Formula, Case, Method, Remark, Result
non-crystalline In–Ga–Zn oxide with [In]:[Ga]:[Zn] = 5:1:6, "12 non-hydroxyl O atoms (those within 4 Å of the defect) at interstitial H (charge -1; as a hydroxyl; nearest metals Zn at 2.3 Å, In at 2.6 Å, In at 2.8 Å, Zn at 2.9 Å and In at 2.9 Å)", r2SCAN, "not checked against measurements; a learned potential made the glass; it may ionize in a larger cell; metals trap two of the electrons, and in HSE06 such forms are almost never as stable as charge +1; without the cell's charged background, about 0.2 eV higher per unit of positive charge", mean initial-state ΔE_B(O 1s) relative to the same atoms with no defect -0.07 eV
crystalline Si(110) with a nitrided SiO₂ overlayer, model's 68 O atoms bonded to two Si in the amorphous SiO2 in a stack, PBEsol on HSE06 geometries, atoms' shifts narrowly missed their lab check; one small model of the interface, "average O 1s binding-energy shift in the initial-state approximation, referenced to the mean of the oxygen atoms inside the amorphous SiO₂ 0.01 eV; minimum O 1s binding energy shift without final-state screening, measured from the average line inside the amorphous SiO₂ -0.34 eV; maximum initial-state O 1s core-level shift relative to the mean line inside the amorphous SiO₂ 0.45 eV"
non-crystalline In–Ga–Zn oxide with [In]:[Ga]:[Zn] = 2:2:1, "98 O atoms, sample 2, generated by quenching, no defect introduced", r2SCAN, not checked against measurements; a learned potential made the glass, "average initial-state chemical shift in O 1s binding energy for the 8 atoms coordinated to 2 Ga and 1 Zn, with respect to the mean over all oxygen atoms -0.03 eV; initial-state O 1s core-level shift (CLS) from the mean binding energy of all O sites, averaged over the 6 with 3 Ga nearest neighbours 0.41 eV; average initial-state chemical shift in O 1s binding energy for the 14 atoms coordinated to 2 In and 1 Ga, with respect to the mean over all oxygen atoms -0.10 eV; average initial-state chemical shift in O 1s binding energy for the 3 atoms coordinated to 2 In and 2 Ga, with respect to the mean over all oxygen atoms 0.20 eV; site-averaged initial-state O 1s core-electron binding energy (CEBE) shift in the 2 In + 1 Ga + 1 Zn coordination environment (13 sites, zero at the mean of all O) 0.22 eV; average initial-state chemical shift in O 1s binding energy for the 4 atoms coordinated to 2 In and 1 Zn, with respect to the mean over all oxygen atoms -0.51 eV"
amorphous In-Zn oxide (In:Zn = 1:3), "14 O atoms (those within 4 Å of the defect) at an O vacancy holding one H (charge +1; as H on metal; the missing O was bonded to 3 In and 1 Zn; nearest metals Zn at 2.0 Å, In at 2.1 Å, In at 2.2 Å, In at 2.7 Å and Zn at 2.8 Å)", r2SCAN, "not checked against measurements; a learned potential made the glass; without the cell's charged background, about 0.2 eV higher per unit of positive charge", mean initial-state ΔE_B(O 1s) relative to the same atoms with no defect 0.03 eV
InGaZnO₄ in a low-density amorphous state at 4.75 g/cm³, "8 O atoms (those within 4 Å of the defect) at an O vacancy (charge +2; the missing O was bonded to 2 In and 1 Zn; nearest metals Zn at 2.4 Å, Zn at 2.8 Å, In at 2.9 Å, Ga at 3.9 Å and Zn at 4.0 Å)", r2SCAN, "not checked against measurements; a learned potential made the glass; includes a lasting rearrangement of the glass; without the cell's charged background, about 0.2 eV higher per unit of positive charge", mean initial-state ΔE_B(O 1s) relative to the same atoms with no defect 0.27 eV
a-Ga-Zn-O (cation ratio Ga:Zn = 1:5), "11 O atoms (those within 4 Å of the defect) at an O vacancy (charge 0; the missing O was bonded to 1 Ga and 2 Zn; nearest metals Ga at 1.6 Å, Zn at 1.7 Å, Zn at 2.4 Å, Zn at 2.8 Å and Zn at 2.8 Å)", r2SCAN, not checked against measurements; a learned potential made the glass, mean initial-state ΔE_B(O 1s) relative to the same atoms with no defect 0.05 eV
non-crystalline In–Ga–Zn oxide with [In]:[Ga]:[Zn] = 2:1:2, "11 O atoms (those within 4 Å of the defect) at an O vacancy (charge 0; the missing O was bonded to 1 In, 1 Ga and 1 Zn; nearest metals Ga at 1.5 Å, Zn at 1.6 Å, In at 2.2 Å, Zn at 3.3 Å and Zn at 3.4 Å)", r2SCAN, not checked against measurements; a learned potential made the glass, mean initial-state ΔE_B(O 1s) relative to the same atoms with no defect 0.00 eV
a-In-Zn-O (cation ratio In:Zn = 1:1), "10 non-hydroxyl O atoms (those within 4 Å of the defect) at interstitial H (charge -1; as a hydroxyl; nearest metals Zn at 2.5 Å, Zn at 2.5 Å, Zn at 2.6 Å, In at 2.6 Å and In at 2.6 Å)", r2SCAN, "not checked against measurements; a learned potential made the glass; metals trap two of the electrons, and in HSE06 such forms are almost never as stable as charge +1; without the cell's charged background, about 0.2 eV higher per unit of positive charge", mean initial-state ΔE_B(O 1s) relative to the same atoms with no defect 0.00 eV
amorphous HfO₂ on an amorphous Al₂O₃ substrate, model's 42 O atoms bonded to three Hf in the amorphous HfO2 in a stack, PBEsol on HSE06 geometries, atoms' shifts narrowly missed their lab check; one small model of the interface, "average O 1s binding-energy shift in the initial-state approximation, referenced to the mean of the oxygen atoms inside the amorphous HfO₂ -0.01 eV; minimum O 1s binding energy shift without final-state screening, measured from the average line inside the amorphous HfO₂ -0.41 eV; maximum initial-state O 1s core-level shift relative to the mean line inside the amorphous HfO₂ 0.65 eV"
non-crystalline In–Ga–Zn oxide with [In]:[Ga]:[Zn] = 1:1:2, "16 O atoms (those within 4 Å of the defect) at an O vacancy holding two H (charge 0; as two H on metals; the missing O was bonded to 1 In and 3 Zn; nearest metals Zn at 1.8 Å, In at 2.1 Å, Zn at 2.1 Å, Zn at 2.6 Å and Zn at 3.5 Å)", r2SCAN, not checked against measurements; a learned potential made the glass, mean initial-state ΔE_B(O 1s) relative to the same atoms with no defect 0.08 eV
non-crystalline In–Ga–Zn oxide with [In]:[Ga]:[Zn] = 1:2:1, "12 O atoms (those within 4 Å of the defect) at an O vacancy (charge +2; the missing O was bonded to 2 Ga and 1 Zn; nearest metals Zn at 2.2 Å, Ga at 2.3 Å, Ga at 2.3 Å, Ga at 3.0 Å and Ga at 3.2 Å)", r2SCAN, "not checked against measurements; a learned potential made the glass; without the cell's charged background, about 0.2 eV higher per unit of positive charge", mean initial-state ΔE_B(O 1s) relative to the same atoms with no defect 0.35 eV
non-crystalline In–Ga–Zn oxide with [In]:[Ga]:[Zn] = 1:3:2, "12 non-hydroxyl O atoms (those within 4 Å of the defect) at interstitial H (charge -1; as a hydroxyl; nearest metals Zn at 2.6 Å, In at 2.6 Å, In at 2.7 Å, Ga at 3.0 Å and Ga at 3.1 Å)", r2SCAN, "not checked against measurements; a learned potential made the glass; metals trap two of the electrons, and in HSE06 such forms are almost never as stable as charge +1; without the cell's charged background, about 0.2 eV higher per unit of positive charge", mean initial-state ΔE_B(O 1s) relative to the same atoms with no defect -0.10 eV